Simulation summary

the second transition state in the aqueous cleavage of the Si-Si bond of Si(OH)2-Si on an edge of a ten-atom cage cut from silicon and capped with H, as on a (100) face (a cluster model of silicon) by HF2⁻ with NH4⁺ (3 further explicit waters, etchant at 1 mol/L, its parts already together, associative path; at this point: Si-Si breaks) was studied in ωB97M-V/SMD//B3LYP-D4, where its Si-Si WBO (bond to leaving group) equals 0.34, its IAO net charge q(Si) of the central atom equals 1.47 e and its IAO atomic charge on the departing Si atom equals -0.38 e.

Within DFT-HSE06, a N dopant on an O site neighboring a N dopant on an O site in zircon-type ZrSiO4 (charge +1, spin 1/2, about C1 symmetry, nucleus: Si with 3 O at 1.62 Å and 1 N at 1.77 Å, 2.57 Å from the atom with the most spin) (remark: a lower, rearranged state exists; the isotropic part lacks core polarization) is found to have a smallest-magnitude principal value of the ²⁹Si hyperfine tensor of -57.4 MHz, a middle principal silicon-29 HFC value by magnitude of -58.2 MHz and a largest-magnitude principal value of the ²⁹Si hyperfine tensor of -78.4 MHz.

the elementary step BH2N(C(CH3)(NCH3))(CH3)* → BH2* + Me-amd* on the (111) surface of nickel (Me-amd: N,N'-dimethylacetamidinate) was studied in harmonic transition-state theory on RPBE//rev-vdW-DF2 (remark: a lower, chelated state may have been missed), where its log10 of the forward rate constant in s⁻¹ at 200 °C equals 5.1, its log10 of the forward rate constant in s⁻¹ at 300 °C equals 6.6 and its log10 of the forward rate constant in s⁻¹ at 400 °C equals 7.6.

Within PBEsol on r²SCAN+rVV10 geometries, a free-standing (100) film of 6 cation layers cut from polar orthorhombic (Pca21) ZrO2 (polar axis c, with 2 HCl taken up on each face per 26 Å² cell) (remark: not checked against measurements; the bare film is only metastable) is found to have a ΔE_ads per HCl vs. the bare slab (exothermic if negative) of -1.268 eV.

Within r²SCAN+rVV10, the band of the symmetric N-C stretch of CH3 bonded to N (one mode per cell) at the reacting site before the step O-H* + O-SiMe2(NMe2)* → (O)2SiMe2* + HNMe2 (earlier: SiMe2(NMe2)2 binds at O-H and loses NMe2 as HNMe2) on a-SiO2 terminated by OH at an areal density of 4.1 nm⁻² (1.5 nm² per periodic cell) (remark: such values missed their lab check in r2SCAN+rVV10; one small patch, and a learned potential made the glass) is found to have a harm. freq. of 965 cm⁻¹.

Within RPBE//rev-vdW-DF2, the reaction TiI4(g) + 3/2 Si2H6(g) → TiSi2(s) + SiI4(g) + 9/2 H2(g) (remark: this method missed its lab check, putting depositions too far uphill) is found to have a ΔE_el for the reaction of 0.30 eV, a Gibbs reaction energy at 200 °C, all gases at 1 bar each of -1.12 eV, a Gibbs reaction energy at 300 °C, all gases at 1 bar each of -1.38 eV and a Gibbs reaction energy at 400 °C, all gases at 1 bar each of -1.65 eV.

Within harmonic transition-state theory on RPBE//rev-vdW-DF2, SiClI2* dissociation to SiI2* + Cl* on the Ti5Si3(0001) surface exposing both Si and Ti (remark: the program warned about an electronic state; an earlier saddle may be higher; further bonds break past the saddle) is found to have a log10 of the forward rate constant in s⁻¹ at 200 °C of 8.5, a log10 of the forward rate constant in s⁻¹ at 300 °C of 9.2, a log10 of the forward rate constant in s⁻¹ at 400 °C of 9.7 and a log10 of the site-normalized backward rate constant in s⁻¹ at unit coverages, 300 °C of -2.3.

Within PBEsol on r²SCAN geometries, an extra Pb atom in hydrogenated amorphous silicon nitride (SiN:H) with 20% H (charge 0, mean over cells' lowest sites) (remark: not checked against measurements; the glass is a bond-switching model; the guest binds to a flaw of the glass in some cells) is found to have an insertion energy relative to bulk Pb of 1.56 eV and a solution energy relative to a free Pb atom of -1.79 eV.

Within DD-RSH-CAM, interstitial Si in MgAl2O4 spinel (Fd-3m) (remark: a lower state may be missing; the host's gap may be too wide; this method missed its lab check) is found to have an E(+2/0) - E_VBM of 6.93 eV, an E_CBM - E(+2/0) of 2.30 eV, an E(0/-1) - E_VBM of 7.31 eV, an E_CBM - E(0/-1) of 1.92 eV, an E(-1/-2) - E_VBM of 7.76 eV and an E_CBM - E(-1/-2) of 1.47 eV.

Ni(PF3)* → Ni* + PF3* on the Al-terminated (10-11) surface of Ni2Al3 was studied in optB88-vdW//rev-vdW-DF2 (remark: this method puts whole depositions too far uphill; an adsorbate has partly split), where its ΔE_rxn (species adsorbed separately) equals -0.28 eV.

Within r²SCAN+rVV10, rock salt GaN with Zn on 8.33% of the cation sites and Ge on 8.33% of the cation sites (stress-free, one quasi-random Ga40Zn4Ge4N48 cell) is found to have a volume per cation of 18.72 Å³.

rock salt AlN with Ca on 12.5% of the cation sites and compensating vacancies on 4.17% of the N sites (stress-free, one quasi-random Al42Ca6N46 cell) was studied in HSE06 on r²SCAN+rVV10 geometries (remark: not checked against measurements), where its ΔE_v relative to wurtzite (anion alignment) equals 0.31 eV and its conduction band minimum relative to that of the wurtzite phase, anion-aligned equals 1.35 eV.

Within DFT (LDA), SnS-structured monolayer SnGeSeTe with Ge and Se uppermost and Sn and Te lowermost (off-centring reoriented along the zigzag axis, fixed polar-form cell) (remark: not checked against measurements; the gap closes away from the polar form, so it's sensitive to the k-mesh) is found to have an E − E_polar of 106.61 meV per 4-atom cell.

polar orthorhombic Hf0.75Zr0.25O2 (space group 29) with cation-site Mg at 6.25% and compensating O vacancies on 3.12% of the O sublattice (fully relaxed at zero stress, one Hf23Zr7Mg2O62 special quasirandom structure, uniform switching path that exchanges the polar and spacer layers) was studied in DFT-PBEsol (remark: not checked against measurements), where its polarisation switching barrier equals 55.9 meV per formula unit, its energy of the switched state referenced to the as-built state, dopants staying on the same sites equals 37.8 meV per formula unit and its P_s = ΔP/2 along the c axis equals 46.2 μC/cm2.

Interstitial W next to a vacancy of Si in NiSi2 (Fm-3m) (in a hole beside the vacant site) was studied in DFT-r2SCAN (remark: the real crystal may never be dilute in its defects), where its ΔV_rel, 192-site supercell equals 5.0 Å³, its nearest defect atom–Si distance equals 2.40 angstrom, its W defect to vacant-site-center distance equals 2.41 angstrom and its QTAIM charge of the W defect atom equals 0.17 e.

Within DFT-r2SCAN, an O atom (neighbours Ga at 1.85 Å (which has 4 O), In at 2.24 Å (5 O), In at 2.34 Å (5 O), In at 2.54 Å (6 O); 2.3 Å from the defect) at an O vacancy holding one H (charge +1; as H on metal; the missing O was bonded to 2 In and 2 Ga; nearest metals Ga at 1.8 Å, In at 2.2 Å, Ga at 2.3 Å, In at 2.4 Å and Ga at 3.4 Å) in amorphous InGaO_x (In/Ga = 2/1) (remark: such values missed their lab check; a learned potential made the glass; the structure isn't a minimum in HSE06) is found to have a C_Q(¹⁷O) of -3.24 MHz and an electric-field-gradient (EFG) asymmetry η of 0.75.